First-principles data

At the hybrid DFT (HSE06) level, Fe8Co2GaSn (I4/mmm) (remark: doubtful: it relaxed to a cell whose proportions differ from the given one's by over 8%) shows a formation energy from the elements of -0.06 eV/atom. According to r2SCAN+SOC, intermetallic Ba2SrLa3Ca6 (I4mm) (biaxial ε_∥ = +3%, (110) plane) has an atomic volume of 47.5 Å3/atom. At the r2SCAN+SOC level, WS (tungsten monosulfide) (I4_1md) shows an atomic volume of 14.4 Å3/atom. At the DFT-PBEsol level, intermetallic Au3Ag2 (C2/m) shows an atomic volume of 16.8 Å3/atom.